DFT results

Calculations on Rh(EtCp)(CO)2 adsorbed on Rh(111) precovered with 7.6 CO per nm² (1.57 nm² cell) with optB88-vdW//rev-vdW-DF2 (remark: the same calculation in rev-vdW-DF2 missed its lab check on clean surfaces) yield an adsorbate binding energy (negative = attractive) of -3.06 eV. Calculations on CH3CH2I adsorbed on Ir(111) precovered with 7.8 CO per nm² (1.03 nm² cell) with rev-vdW-DF2 (remark: this method missed its lab check on clean surfaces; the layer rearranges into a higher form than its reference, and a lower one may exist) yield an adsorbate binding energy (negative = attractive) of -0.81 eV and a change in adsorption energy relative to the clean surface (positive = weaker binding) of 0.36 eV.